DFT results

Task: estimate the r2SCAN+rVV10 result for C8H8CuF6N4Sb (space group P-1).
Answer: electron density of states mass 14 m_e, effective density of conduction states at 300 K 1.4e+21 per cm³, distance to the next conduction band 0.00 eV, hole mass 6.2 m_e, hole density of states mass 11 m_e and effective density of valence states at 300 K 9e+20 per cm³